Simulation summary

| Crystal | Symmetry | Case | Functional | Remark | Result | expt. |
|---|---|---|---|---|---|---|
| gaseous hafnium tetrachloride (HfCl4) | - | Hf atom (bonded to 4 Cl), molecule in vacuo | r2SCAN+rVV10 | - | Hf–Cl bond length 2.30 Å | - |
| a-InGaZnO₄ at a low density of 5.24 g/cm³ | - | O atom (bonded to 1 In and 2 Ga; 2.91 Å from the defect) at an O vacancy holding one H (charge +1; as H on metal; the missing O was bonded to 1 In, 1 Ga and 1 Zn; nearest metals Zn at 1.8 Å, In at 2.0 Å, Ga at 2.8 Å, Zn at 3.0 Å and Zn at 3.3 Å) | LAK on r2SCAN geometries | such values missed their lab check; a learned potential made the glass; the structure isn't a minimum in HSE06 | NQCC C_Q for ¹⁷O 4.98 MHz | - |
| hydroxylated α-cristobalite SiO₂(101) (single silanols, 4.9 OH/nm²) | - | surface O atom (bonded to H and Si, and to Ta of the adsorbate; donating an H bond to O; 0.1 Å below the adsorbate-free surface's top heavy atom) beside the adsorbed product of the step O-H* + TaCl5 → O-TaCl4* + HCl, coverage 0.61 × 10¹⁴ cm⁻² | HSE06 ΔSCF on r2SCAN+rVV10 geometries | its lab check passed, but had no case like this; the product may have lower forms | O 1s binding energy (referenced to the vacuum level of the adsorbate-free surface, calibrated to one measured line) 539.35 eV; O 1s BE shift from the substrate signal 1.39 eV | - |
| amorphous gallium zinc oxide with an atomic Ga:Zn ratio of 5:1 | - | O atom (bonded to 3 Ga; 2.55 Å from the defect) at an O vacancy holding one H (charge -1; as H on metal; the missing O was bonded to 3 Ga; nearest metals Ga at 1.6 Å, Ga at 1.8 Å, Ga at 2.1 Å, Ga at 3.4 Å and Ga at 3.4 Å) | LAK on r2SCAN geometries | such values missed their lab check; a learned potential made the glass; metals trap two of the electrons, and in HSE06 such forms are almost never as stable as charge +1 | NQCC C_Q for ¹⁷O 5.78 MHz | - |
| Ti(NMe2)4 adsorbed on bare W(110) | - | intact molecule, surface coverage 0.88 nm^-2 | r2SCAN+rVV10 | at best metastable, as a reacted form is lower in r2SCAN+rVV10 | deformation energy of the substrate 0.49 eV; deformation energy of the adsorbate 1.99 eV; ΔE_int of the deformed adsorbate and slab -6.29 eV; dispersion component of the adsorption energy from the nonlocal correlation functional -1.39 eV | - |
| indium phosphide InP | - | In-site Sb (Sb(In)), defects of charge +2, ignoring scattering from mobile carriers | r2SCAN + T-matrix and Boltzmann transport | this method missed its lab check on dopants that give free carriers; the defect's scattering is probably a little low | critical defect concentration for a 10% drop in κL at 300 K 1.4e+19 cm^-3; critical defect concentration for a 50% drop in κL at 300 K 2.2e+20 cm^-3 | - |
| the gas-phase reaction Mo(CH2CHCH2)4 → Mo(CH2CHCH2)2 + CH2CHCH2CH2CHCH2 | - | - | ωB97M-V//PBE0-D3(BJ) | not checked against measurements; unsure, as CCSD(T) disagrees; a ground state's spin is unsure | molar enthalpy of reaction at 298 K 214.8 kJ mol⁻¹ | - |
| alpha-Al₂O₃ | R3̄c, rhombohedral | H-F pair (Hᵢ–F(O)), charge +1, spin 1/2, about C1 symmetry, nucleus: O with 4 Al at 1.84 to 1.99 Å and 1 H at 2.04 Å, 2.04 Å from the atom with the most spin | DD-PBE0 on HSE06 geometries | this charge is never the stable one | ¹⁷O isotropic hyperfine coupling constant -42.4 MHz; anisotropic part b of the ¹⁷O hyperfine interaction (A∥ = a_iso + 2b) -9.43 MHz; CQ(¹⁷O) 2.13 MHz; Voronoi atomic spin population ρ 0.051 electrons | - |
| Si(111) whose top-layer Si atoms each carry one H | - | etch step (*Si)SiCl3 + Cl(g) → *Si• + SiCl4(g) (Cl• breaking the last Si-Si back bond; once the site has reacted with 2 HCl), 1.15 nm² surface cell | HSE06-D3(BJ)//r2SCAN+rVV10 | not checked against measurements; its electronic state is in doubt; without the halogen atom's spin-orbit coupling | E_ads before reaction (negative = bound) -0.20 eV | - |
| B- and P-doped silica glass with B:P:Si = 3:2:14 (simulated as Si₂₈B₆P₄O₇₅) | - | one Ne atom, lowest-energy solute site in one amorphous cell, centred 2.83 Å from the nearest atom of the solute-free host, minimum solute–host separation r(Ne–O) = 2.86 Å | r2SCAN+rVV10 | not checked against measurements; the glass is a bond-switching model | dissolution energy (referenced to the free gas, negative if favorable) -0.17 eV; change in zero-point energy on dissolution 0.01 eV | - |
| palladium silicide Pd₂Si | P6̄2m, hexagonal | (101̄1) surface, outer planes as cut: Si/Pd/Pd/Pd at depths of 0.0/0.2/0.7/1.0 Å | r2SCAN+rVV10//rev-vdW-DF2 | not checked against measurements | WF 4.72 eV | Pd2Si (P-62m): work function 5.1 eV (approximate mid-value of reported values) |
| HfSiO4 | I41/amd | F on O's site next to a vacancy of Si, in its lowest form at each charge | DFT-HSE06 | not checked against measurements | ΔEf (q = -3, EF = E_VBM) at a hydrostatic volume change ΔV/V0 = -1.5% 199 meV; ΔEf (q = -3, EF = E_VBM) at a hydrostatic volume change ΔV/V0 = +1.5% -233 meV; change in defect formation energy at -2% biaxial strain in the (001) plane for charge state -3, with the Fermi level at the VBM 202 meV; change in defect formation energy at +2% biaxial strain in the (001) plane for charge state -3, with the Fermi level at the VBM -345 meV; formation energy at -1% strain under [100] uniaxial stress relative to the unstrained crystal, charge state -3, energetically most favourable orientation, Fermi level at the valence band maximum 42 meV; formation energy at +1% strain under [100] uniaxial stress relative to the unstrained crystal, charge state -3, energetically most favourable orientation, Fermi level at the valence band maximum -81 meV | - |
| one Sb atom on free-standing monolayer 1H-WSe2 with two Se vacancies, one in each face and as close as they can be | - | - | r2SCAN+rVV10 | not checked against measurements | through-sheet diffusion barrier from where the atom lands 2.57 eV | - |
| the aqueous equilibrium [TaO(OH)3(H2O)2] + CH4N2O ⇌ [Ta(CH4N2O)(OH)5] + H2O | - | ligand, in any protonation state: urea | PBE0-D3(BJ)/SMD//B3LYP-D4 with no outer waters | not checked against measurements, and ωB97M-V/SMD's mean absolute error on binding constants is 8.1 log units | log10(Keq) at T = 25 °C 2.3 | - |
| the aqueous half-reaction [Cu(NH3)3(H2O)2]²⁺ + e⁻ ⇌ [Cu(NH3)3]⁺ + 2 H2O | - | - | PBE0-D3(BJ)/SMD//B3LYP-D4 with no outer waters and a literature proton hydration energy | the same calculation in ωB97M-V/SMD missed its lab check; the method's mean absolute error on like measurements is 0.38 V | E°_red (vs. SHE) 0.31 V | - |
| process InBr(g) + e⁻ → In⁺(g) + Br(g) + 2e⁻ | - | - | CCSD(T)//ωB97X-D3(BJ) | not checked against measurements | Eth (thermochemical, 0 K) 9.57 eV | - |